Simulation summary

Mn<sub>3</sub>Ta<sub>2</sub>Ti (space group P4/mmm) | r2SCAN | density 11.52 g/cm³ | mean nearest-neighbor separation 2.611 Å | a-axis lattice constant 3.025 Å | c 9.050 Å | mean distance d<sub>avg</sub> of the 8 nearest atoms from the Ta site 2.620 Å